Task: estimate the HSE06 hybrid DFT result for the (Y_Hf–Li_i) defect complex in monoclinic HfO2 (charge -1, spin 1/2, about C1 symmetry, nucleus: Hf with 7 O at 2.06 to 2.27 Å and 1 Li at 2.44 Å, with the most spin) (remark: this charge is never the stable one).
Answer: net spin on the atom (in its Voronoi cell) 0.283 electrons, net s spin on the atom (in its PAW sphere) 0.002 electrons, net p spin on the atom (in its PAW sphere) 0.004 electrons and net d spin on the atom (in its PAW sphere) 0.240 electrons

Q: What does r2SCAN on HSE06 geometries give for Ta_Si in 4H-SiC (4H polytype, charge -1, spin 1, on the quasi-cubic site of Si, about C3v symmetry, nucleus: C with 4 Si at 1.88 Å, 4.22 Å from the atom with the most spin, mean of 6 alike)?
A: The net spin on the atom (in its Voronoi cell) is 0.012 electrons.